Boltzmann equation in PET-MAD, on a structure that the potential relaxed and DFT didn't predicts that hexagonal yttrium(III) phosphate (temperature: 300) has a coherence (tunnelling) conductivity normalised to total κ_L at room temperature (BTE, MLIP force constants) of 11 %, a four-phonon scattering rate normalized to the total rate for heat-carrying phonons at room temperature (BTE with MLP force constants) of 9 % and a MFP below which phonons contribute 50% of κ_lat at room temperature (ML potential, BTE) of 13.6 nm.